First-principles data

rev-vdW-DF2 predicts that CuNiO$_{2}$ (I4$_{1}$22) (remark: doubtful: it includes the strain energy of another functional's geometry) has an energy of mixing ΔE$_{mix}$ (reference states: CuO and NiO, both in space group P42/mmc) of 5.864 meV/atom.